Computed values

Calculations on an O–Y defect pair (O_{N}–Y_{Al}) in wurtzite AlN (lowest-energy structure taken separately for each charge) with HSE (remark: not checked against measurements) yield a transition level above the valence band top at a hydrostatic volume change of -1.5% (+1/-1) of 5.077 eV, a transition level above the valence band top at a hydrostatic volume change of +1.5% (+1/-1) of 4.940 eV, a transition level above the valence band top at -2% biaxial strain in the (001) plane (+1/-1) of 5.240 eV, a transition level above the valence band top at +2% biaxial strain in the (001) plane (+1/-1) of 4.769 eV, a transition level above the valence band top at -1% strain under uniaxial stress along [100] in the most favourable orientation (+1/-1) of 5.066 eV and a transition level above the valence band top at +1% strain under uniaxial stress along [100] in the most favourable orientation (+1/-1) of 4.966 eV. With HSE, we obtain for Cr substituting for Hf (Cr_{Hf}) in monoclinic HfO2 (lowest-energy structure taken separately for each charge) (remark: the supercell may bias an open shell's anisotropy; not checked against measurements) a transition level above the valence band top at a hydrostatic volume change of -1.5% (0/-1) of 1.523 eV, a transition level above the valence band top at a hydrostatic volume change of +1.5% (0/-1) of 1.451 eV, a transition level above the valence band top at -2% biaxial strain in the (001) plane (0/-1) of 1.755 eV, a transition level above the valence band top at +2% biaxial strain in the (001) plane (0/-1) of 1.317 eV, a transition level above the valence band top at -1% strain under uniaxial stress along [100] (0/-1) of 1.537 eV and a transition level above the valence band top at +1% strain under uniaxial stress along [100] (0/-1) of 1.421 eV.